First-principles data

crystal, system, functional, remark, Arrhenius activation energy for desorption of the gaseous product at 250 °C [eV], log10 of the first-order rate constant for desorption of the gaseous product in s⁻¹ at 250 °C
"Cu2O(100) with 5.6 bridging OH per nm² (a model of copper's native oxide), carrying the product of O-H* + Ru(EtCp)(dmpd) → O-Ru(EtCp)* + Hdmpd", "reaction Ru(EtCp)* + H2 → RuH* + EtCpH, 1.43 nm² surface unit cell, gas-phase pressure of 10 Pa", transition-state theory on HSE06-D3(BJ)//r²SCAN+rVV10, not checked against measurements; the precursor's own reaction is doubtful, 2.60, -5.2
"a-SiO2/O-MoH(C5H5)2* with 4.1 OH nm⁻², formed via O-H* + MoCp2H2 → O-MoH(C5H5)2* + H2", "reaction MoH(C5H5)2* + H2 → MoH2(C5H5)2* + H* (with that H on an atom that held the fragment, and then MoC10H12 leaves to the gas), 1.45 nm² surface unit cell, gas-phase pressure of 10 Pa", transition-state theory on HSE06-D3(BJ)//r²SCAN+rVV10, not checked against measurements; one patch of a glass that a learned potential made; the precursor's own reaction is doubtful; the slab has a lower form, 1.19, 7.1
amorphous HfO2 with 6.7×10¹⁴ OH/cm², "reaction C2H5* + H2O → C2H6O + H* at a full inhibitor layer of iodoethane (bound by EtI → C2H5* + I*; 1.7 per nm²), 1.19 nm² surface unit cell, gas-phase pressure of 10 Pa", transition-state theory on HSE06-D3(BJ)//r²SCAN+rVV10, r2SCAN+rVV10 missed its lab check on layers' densities and losses; one patch of a glass that a learned potential made; other bonds change too, 0.86, 9.1
amorphous Al2O3 with 7.2 OH per nm², "reaction O-H* + MoO2(acac)2 → O-MoO2(acac)* + Hacac (MoO2(acac)2 = bis(acetylacetonato)dioxomolybdenum) at a full inhibitor layer of bis(dimethylamino)dimethylsilane (bound by SiMe2(NMe2)2 + H* → SiC4H12N* + C2H7N; 1.8 per nm²), less one molecule per cell,, 1.11 nm² cell, gas at 10 Pa", transition-state theory on ωB97M-V//r²SCAN+rVV10, not checked against measurements; one patch of a glass that a learned potential made; the slab has a lower form; with estimated vibrations, 0.79, 10.3
"amorphous Si3N4 with 4.3 NH2 and 4.3 NH per nm², carrying the product of N-H* + Ru(dmpd)2 → N-Ru(dmpd)* + Hdmpd", "reaction Ru(dmpd)* + H2 → RuH* + Hdmpd, 1.16 nm² cell, gas at 10 Pa", transition-state theory on HSE06-D3(BJ)//r²SCAN+rVV10, not checked against measurements; its edge-sharing tetrahedra may be unusually reactive; one patch of a glass that a learned potential made; the precursor's own reaction is doubtful; the slab has a lower form, 1.84, 2.3
"TiN (100), bare", "reaction C4H3S* + H2 → thiophene + H* at a full inhibitor layer of thiophene (bound by thiophene → C4H3S* + ½ H2; 3.9 per nm²), 1.78 nm² surface unit cell, gas-phase pressure of 10 Pa", transition-state theory on optB88-vdW//r²SCAN+rVV10, r2SCAN+rVV10 missed its lab check on layers' densities and losses; other bonds change too, 0.88, 8.5
a-Ta2O5:OH (4.7 per nm²) with Ru(chd)(CO)2* from the Ru(chd)(CO)3 → Ru(chd)(CO)2* + CO step, "reaction Ru(chd)(CO)2* + H2 → Ru(chd)(CO)2(H2) (which leaves the surface), 1.27 nm² surface unit cell, gas-phase pressure of 10 Pa", transition-state theory on rev-vdW-DF2//r²SCAN+rVV10, not checked against measurements; one patch of a glass that a learned potential made; the precursor's own reaction is doubtful; the slab has a lower form, 0.71, 11.0
clean Cu(111), "reaction C6H9* + H2 → BuCCH + H* at a full inhibitor layer of 1-hexyne (bound by BuCCH → C6H9* + ½ H2; 6.1 per nm²), 1.48 nm² surface unit cell, gas-phase pressure of 10 Pa", transition-state theory on rev-vdW-DF2//r²SCAN+rVV10, r2SCAN+rVV10 missed its lab check on layers' densities and losses, 1.39, 6.5